[MACE-MPA-0 (machine-learned potential)] CdGeN2 in R-3m, no. 166: c11 = 89.62 GPa, c12 = 44.20 GPa, c13 = 38.90 GPa, c33 = 207.8 GPa, c44 = -2.64 GPa
[PET-OMat-S (machine-learned potential)] TaTi5Fe2 in P-4m2 (remark: doubtful: the cell is unstable against strain in DFT): c11 = 189.8 GPa, c12 = 116.8 GPa, c13 = 117.6 GPa, c33 = 208.7 GPa, c44 = 17.29 GPa
[EAM (force field)] AgAl2Cu3Ni2 in R3m, no. 160: c11 = 167.5 GPa, c12 = 88.61 GPa, c13 = 67.46 GPa, c33 = 174.8 GPa, c44 = 17.33 GPa
[PET-OMAD-S (machine-learned potential)] Al2LaSnZn in I4mm, no. 107: c11 = 82.64 GPa, c12 = 65.91 GPa, c13 = 47.01 GPa, c33 = 98.39 GPa, c44 = -34.00 GPa
[MACE-MPA-0 (machine-learned potential)] Ga2GeO6Zn in P-6m2, no. 187: c11 = 212.4 GPa, c12 = 218.1 GPa, c13 = 52.47 GPa, c33 = 69.90 GPa, c44 = 43.13 GPa
[PET-OMat-S (machine-learned potential)] Al5As2N3 in R3m, no. 160: c11 = 145.0 GPa, c12 = 81.26 GPa, c13 = 26.98 GPa, c33 = 196.8 GPa, c44 = -14.87 GPa
[PET-OMAD-S (machine-learned potential)] Zn4As in Pm-3m: c11 = 101.4 GPa, c12 = 9.42 GPa, c44 = -9.03 GPa
[SevenNet-0 (machine-learned potential)] In2O2Te in I4/mmm, on the lattice of Bi2O2Te: c11 = 65.90 GPa, c12 = 51.52 GPa, c13 = -6.58 GPa, c33 = 17.47 GPa, c44 = -33.50 GPa
[SevenNet-0+D3(BJ) (machine-learned potential)] CS2 in R-3m: c11 = 6.56 GPa, c12 = 4.24 GPa, c13 = 2.97 GPa, c33 = 23.75 GPa, c44 = -0.35 GPa
[MACE-MPA-0 (machine-learned potential)] NiPdSn in P4/nmm, no. 129: c11 = 137.0 GPa, c12 = 126.4 GPa, c13 = 116.3 GPa, c33 = 201.8 GPa, c44 = -15.44 GPa
[MACE-MPA-0 (machine-learned potential)] Nb5Zn in P4/mmm, no. 123 (remark: doubtful: the cell is unstable against strain in DFT): c11 = 245.4 GPa, c12 = 136.9 GPa, c13 = 108.4 GPa, c33 = 294.4 GPa, c44 = 25.30 GPa
[PBEsol] Na3MnCl5 in I4/mcm (remark: doubtful: the cell is unstable against strain in DFT): c11 = 24.95 GPa, c12 = 13.30 GPa, c13 = 14.14 GPa, c33 = 22.97 GPa, c44 = -1.37 GPa
[PET-OMat-S (machine-learned potential)] Co2IrNb in Fm-3m, no. 225: c11 = 118.4 GPa, c12 = 243.1 GPa, c44 = 95.59 GPa
[PET-OMAD-S (machine-learned potential)] Au4Ge in P4/nbm, no. 125: c11 = 189.0 GPa, c12 = 118.0 GPa, c13 = 111.4 GPa, c33 = 119.0 GPa, c44 = -20.82 GPa
[MACE-MPA-0 (machine-learned potential)] MnPd4Sc3 in P4/mmm, no. 123: c11 = 77.62 GPa, c12 = 81.91 GPa, c13 = 77.22 GPa, c33 = 130.0 GPa, c44 = 43.58 GPa
[MACE-MPA-0 (machine-learned potential)] Pd2ScTe3 in P-3m1 (remark: doubtful: the cell is unstable against strain in DFT): c11 = -206.0 GPa, c12 = 304.6 GPa, c13 = 40.93 GPa, c33 = 49.23 GPa, c44 = -73.28 GPa
[PET-OMAD-S (machine-learned potential)] NaBe4As3 in P4/mmm (remark: doubtful: the cell is unstable against strain in DFT): c11 = 141.0 GPa, c12 = 17.93 GPa, c13 = 17.20 GPa, c33 = 60.28 GPa, c44 = -2.84 GPa
[MACE-MPA-0 (machine-learned potential)] ordered Pt2CuSe1.5S1.5 in P3m1, no. 156: c11 = 140.6 GPa, c12 = 69.70 GPa, c13 = 57.70 GPa, c33 = 78.43 GPa, c44 = -39.52 GPa
[EAM (force field)] Ag9NiTa2 in P4/mmm, no. 123: c11 = 108.0 GPa, c12 = 139.0 GPa, c13 = 112.5 GPa, c33 = 132.9 GPa, c44 = 57.09 GPa
[PBEsol] MgSn2Y3 in P4/mmm, no. 123 (remark: doubtful: the cell is unstable against strain in DFT): c11 = 38.16 GPa, c12 = 83.20 GPa, c13 = 53.24 GPa, c33 = 73.26 GPa, c44 = 7.75 GPa
[EAM (force field)] Zr4Ag3Au5 in I4mm (remark: doubtful: it relaxed to a cell whose proportions differ from the given one's by over 8%): c11 = 182.6 GPa, c12 = 63.45 GPa, c13 = 119.8 GPa, c33 = 132.0 GPa, c44 = 51.23 GPa
[PBEsol] O2PbV in R-3m, no. 166 (remark: doubtful: the cell is unstable against strain in DFT): c11 = 147.5 GPa, c12 = 163.9 GPa, c13 = 75.51 GPa, c33 = 214.3 GPa, c44 = 10.02 GPa
[PET-OMat-S (machine-learned potential)] AlFe4 in I4/m, no. 87: c11 = 169.3 GPa, c12 = 134.9 GPa, c13 = 98.09 GPa, c33 = 206.5 GPa, c44 = 65.47 GPa
[MACE-MPA-0 (machine-learned potential)] MgNi4Sb2 in R-3m, no. 166 (remark: doubtful: it relaxed to a cell whose proportions differ from the given one's by over 8%): c11 = 151.7 GPa, c12 = 74.56 GPa, c13 = 67.16 GPa, c33 = 100.2 GPa, c44 = 1.12 GPa
[PBEsol] Co2Pd2Pt in I4mm, no. 107: c11 = 406.4 GPa, c12 = 113.1 GPa, c13 = 181.7 GPa, c33 = 304.6 GPa, c44 = 113.0 GPa, isotropic Poisson ratio (VRH) = 0.320
[PBEsol] Co2TaTi5 in P-4m2, no. 115 (remark: doubtful: the cell is unstable against strain in DFT): c11 = 215.2 GPa, c12 = 138.7 GPa, c13 = 123.2 GPa, c33 = 259.2 GPa, c44 = -0.70 GPa
[PET-OMat-S (machine-learned potential)] Zn6NPBi2 in Fm-3m: c11 = 68.21 GPa, c12 = 62.73 GPa, c44 = -5.74 GPa
[MACE-MPA-0 (machine-learned potential)] PuSn in Fm-3m, no. 225 (remark: not the ground state): c11 = 97.85 GPa, c12 = 0.47 GPa, c44 = -11.03 GPa
[PBEsol] AgAuTi in I4mm, no. 107 (remark: doubtful: the cell is unstable against strain in DFT): c11 = 160.5 GPa, c12 = 178.5 GPa, c13 = 113.2 GPa, c33 = 254.9 GPa, c44 = 78.73 GPa
[r2SCAN] CoTi2 in I4/mcm, no. 140 (remark: doubtful: the cell is unstable against strain in DFT): c11 = 180.3 GPa, c12 = 197.6 GPa, c13 = 82.64 GPa, c33 = 271.3 GPa, c44 = 34.88 GPa
[PBEsol] Fe5GaPb2 in I4/mmm: c11 = 204.9 GPa, c12 = 76.55 GPa, c13 = 99.13 GPa, c33 = 138.3 GPa, c44 = 58.33 GPa, isotropic Poisson ratio (VRH) = 0.334
[PET-MAD-S 1.6 (machine-learned potential)] N2SrZr in I-42d, no. 122 (remark: doubtful: the cell is unstable against strain in DFT): c11 = 220.5 GPa, c12 = 63.44 GPa, c13 = 78.64 GPa, c33 = 64.17 GPa, c44 = 47.07 GPa